saddle point for the gas-phase TiF4 + CH3OH → Ti(CH3O)F3 + HF protonolysis reaction, singlet-state reaction
functional: ωB97X-D3(BJ)
interatomic distance R(Ti-F) of the cleaving bond: 2.10 Å
Mayer bond order for the Ti-F bond being cleaved: 0.43
interatomic distance R(H-O) of the cleaving bond: 1.23 Å
Mayer bond order for the H-O bond being cleaved: 0.41
distance between the Ti and O atoms of the bond being made: 1.92 Å
Mayer bond order of the forming Ti-O bond: 0.68

gaseous TiF, name: titanium monofluoride
functional: ωB97X-D3(BJ)
internuclear separation R(Ti–F): 1.815 Å

ligand redistribution TiF4(g) + AlH(CH3)2(g) → TiHF3(g) + Al(CH3)2F(g)
functional: ωB97X-D3(BJ)
first reactant's reacting Ti–F bond length: 1.74 Å
MBO(Ti–F) for the reacting bond in the first reactant: 0.98
first reactant's Hirshfeld charge on titanium: 0.84 e
length of the reacting Al–H bond in the second reactant: 1.59 Å
Mayer bond index for the Al-H bond that reacts in the second reactant: 0.94
Hirshfeld charge of the aluminum atom in the second reactant: 0.55 e

gaseous TiF3(OH), name: trifluoro(hydroxo)titanium
functional: ωB97X-D3(BJ)
centre-to-ligand Ti–F distance: 1.754 Å
internuclear separation R(Ti–O): 1.766 Å
minimum F-Ti-F angle: 108 degrees
widest F–Ti–F angle: 110 degrees
F-Ti-O bond angle (min.): 109 degrees
maximum bond angle θ(F-Ti-O): 110 degrees

TS(TiF4 + H → TiF3 + HF, gas-phase abstraction), reaction path with spin multiplicity 2
functional: ωB97X-D3(BJ)
interatomic distance R(Ti-F) of the cleaving bond: 1.93 Å
Mayer bond order for the Ti-F bond being cleaved: 0.57
distance between the H and F atoms of the bond being made: 1.36 Å
Mayer bond order of the forming H-F bond: 0.30

ligand redistribution TiF4(g) + BCl3(g) → TiClF3(g) + BCl2F(g)
functional: ωB97X-D3(BJ)
first reactant's reacting Ti–F bond length: 1.74 Å
MBO(Ti–F) for the reacting bond in the first reactant: 0.98
first reactant's Hirshfeld charge on titanium: 0.84 e
length of the reacting B–Cl bond in the second reactant: 1.74 Å
Mayer bond index for the B-Cl bond that reacts in the second reactant: 1.33
Hirshfeld charge of the boron atom in the second reactant: 0.16 e

saddle point for the gas-phase WF6 + TiCl4 → WClF5 + TiCl3F ligand-exchange reaction, step 1 of the 2-step path with 2S+1 = 1
functional: ωB97X-D3(BJ)
distance between the Ti and F atoms that become bonded in the reaction: 2.28 Å
Mayer bond order of the new Ti–F bond made by the reaction: 0.18

saddle point for the gas-phase MoF6 + TiCl4 → MoClF5 + TiCl3F ligand-exchange reaction, step 1 of the 2-step path with 2S+1 = 1
functional: ωB97X-V
distance between the Ti and F atoms that become bonded in the reaction: 2.22 Å
Mayer bond order of the new Ti–F bond made by the reaction: 0.19

the gas-phase silylation TiF4 + SiH4 → Ti(SiH3)F3 + HF
functional: ωB97X-D3(BJ)
first reactant's reacting Ti–F bond length: 1.74 Å
MBO(Ti–F) for the reacting bond in the first reactant: 0.98
first reactant's Hirshfeld charge on titanium: 0.84 e
length of the reacting H–Si bond in the second reactant: 1.48 Å
Mayer bond index for the H-Si bond that reacts in the second reactant: 0.96

pre-reaction complex for the gas-phase abstraction reaction TiF4 + CH3 → TiF3 + CH3F, doublet state
functional: ωB97X-D3(BJ)
Ti-F bond length (bond that breaks during the reaction): 1.75 Å
Mayer bond order of the Ti–F bond broken in the reaction: 0.97
distance between the C and F atoms that become bonded in the reaction: 2.96 Å
Mayer bond order of the new C–F bond made by the reaction: 0.00

ligand-transfer intermediate in the gas-phase reaction AlF3 + TiCl4 → AlClF2 + TiCl3F, singlet state, after bond formation but before bond cleavage
functional: ωB97X-D3(BJ)
distance between the Ti and F atoms that become bonded in the reaction: 2.06 Å
Mayer bond order of the new Ti–F bond made by the reaction: 0.35

ligand-transfer intermediate in the gas-phase reaction TiF4 + Al(CH3)2Cl → TiClF3 + Al(CH3)2F, singlet state, after bond formation but before bond cleavage
functional: ωB97X-D3(BJ)
Ti-F bond length (bond that breaks during the reaction): 2.03 Å
Mayer bond order of the Ti–F bond broken in the reaction: 0.39
Al-Cl bond length (bond that breaks during the reaction): 2.34 Å
Mayer bond order of the Al–Cl bond broken in the reaction: 0.52
distance between the Ti and Cl atoms that become bonded in the reaction: 2.38 Å
Mayer bond order of the new Ti–Cl bond made by the reaction: 0.70

ligand-transfer intermediate in the gas-phase reaction TiF4 + Al(CH3)3 → Ti(CH3)F3 + Al(CH3)2F, singlet state, after bond formation but before bond cleavage
functional: ωB97X-D3(BJ)
Ti-F bond length (bond that breaks during the reaction): 2.02 Å
Mayer bond order of the Ti–F bond broken in the reaction: 0.38
Al-C bond length (bond that breaks during the reaction): 2.21 Å
Mayer bond order of the Al–C bond broken in the reaction: 0.42
distance between the Ti and C atoms that become bonded in the reaction: 2.21 Å
Mayer bond order of the new Ti–C bond made by the reaction: 0.78

complex of TiF3 with SiCl3F produced in the gas-phase abstraction reaction between TiF4 and SiCl3, doublet state
functional: ωB97X-D3(BJ)
Ti-F bond length (bond that breaks during the reaction): 2.29 Å
Mayer bond order of the Ti–F bond broken in the reaction: 0.14
distance between the Si and F atoms that become bonded in the reaction: 1.62 Å
Mayer bond order of the new Si–F bond made by the reaction: 0.94

product complex for the gas-phase ligand-exchange reaction TiF4 + Zn(C2H5)2 → Ti(C2H5)F3 + Zn(C2H5)F, in the singlet electronic state
functional: ωB97X-D3(BJ)
Ti-F bond length (bond that breaks during the reaction): 2.02 Å
Mayer bond order of the Ti–F bond broken in the reaction: 0.40
Zn-C bond length (bond that breaks during the reaction): 4.06 Å
Mayer bond order of the Zn–C bond broken in the reaction: 0.00
distance between the Ti and C atoms that become bonded in the reaction: 2.04 Å
Mayer bond order of the new Ti–C bond made by the reaction: 1.13

gaseous TiFCl2⁺, singlet, cation of: dichlorofluorotitanium
functional: ωB97X-D3(BJ)
internuclear separation R(Ti–F): 1.696 Å
centre-to-ligand Ti–Cl distance: 2.094 Å
Cl-Ti-Cl bond angle: 113 degrees
Cl-Ti-F bond angle: 113 degrees

an intermediate of the gas-phase ligand exchange HfF4 + TiCl4 → HfClF3 + TiCl3F, singlet, with both the old and the new bonds
functional: ωB97X-D3(BJ)
distance between the Ti and F atoms that become bonded in the reaction: 1.89 Å
Mayer bond order of the new Ti–F bond made by the reaction: 0.54

gaseous TiF4(AsH3)
functional: PBE0-D3(BJ)
Ti-F bond distance, center to ligand: 1.753 Å
Ti-As bond distance, center to ligand: 3.098 Å
intrinsic atomic orbital charge on the central Ti: 1.74 e
net Bader charge on the Ti center: 2.47 e

reactant-side complex in the gas-phase protolytic ligand exchange TiF4 + (CH3)3CNH2 → Ti((CH3)3CNH)F3 + HF, in the singlet electronic state
functional: ωB97X-D3(BJ)
Ti-F bond length (bond that breaks during the reaction): 1.77 Å
Mayer bond order of the Ti–F bond broken in the reaction: 0.92
H-N bond length (bond that breaks during the reaction): 1.02 Å
Mayer bond order of the H–N bond broken in the reaction: 0.96
distance between the Ti and N atoms that become bonded in the reaction: 2.31 Å
Mayer bond order of the new Ti–N bond made by the reaction: 0.39

the transition state of the gas-phase ligand exchange TiF4 + BCl3 → TiClF3 + BCl2F, singlet path
functional: ωB97X-D3(BJ)
interatomic distance R(Ti-F) of the cleaving bond: 1.84 Å
Mayer bond order for the Ti-F bond being cleaved: 0.65
interatomic distance R(B-Cl) of the cleaving bond: 1.83 Å
Mayer bond order for the B-Cl bond being cleaved: 1.03
distance between the Ti and Cl atoms of the bond being made: 2.72 Å
Mayer bond order of the forming Ti-Cl bond: 0.34

gaseous TiF3, name: titanium trifluoride
functional: ωB97X-D3(BJ)
centre-to-ligand Ti–F distance: 1.778 Å
F-Ti-F bond angle: 120 degrees

gaseous TiF(OH)2, name: fluorodihydroxotitanium
functional: ωB97X-D3(BJ)
internuclear separation R(Ti–F): 1.798 Å
centre-to-ligand Ti–O distance: 1.796 Å
F-Ti-O bond angle (min.): 119 degrees
maximum bond angle θ(F-Ti-O): 120 degrees
O-Ti-O bond angle: 121 degrees